α-Zn2P2O7 in C2/c | r²SCAN | formation energy -2.19 eV per atom
orthorhombic Ag2La2Si3 in Cmcm | r²SCAN | formation energy -0.61 eV per atom
orthorhombic Ni8Ge2P in Immm | r²SCAN | formation energy -0.28 eV per atom
orthorhombic Ca5Ge2Sb2 in Cmce | r2SCAN+rVV10 | formation energy -0.94 eV per atom
hexagonal Ga2AuCuO4 in P-6m2 | r²SCAN | formation energy -1.42 eV per atom
triclinic Sn5In5Ca2 in P-1 | r²SCAN | formation energy -0.21 eV per atom
Na3Ce2ScSe6 in C2/m | r2SCAN+rVV10 | formation energy -1.90 eV per atom
orthorhombic PtBaH4 in Immm | r²SCAN | formation energy -0.65 eV per atom